Calculations on an O atom (bonded to 2 In and 2 Zn; 3.63 Å from the defect) at interstitial H (charge -1; as a hydroxyl; nearest metals Ga at 2.5 Å, In at 2.6 Å, In at 2.8 Å, In at 2.8 Å and In at 3.1 Å) in low-density a-InGaZnO4 (ρ = 5.24 g/cm³) with HSE06 on r²SCAN geometries (remark: such values missed their lab check; a learned potential made the glass; metals trap two of the electrons, and in HSE06 such forms are almost never as stable as charge +1) yield a ¹⁷O quadrupolar coupling constant C_Q of -2.18 MHz.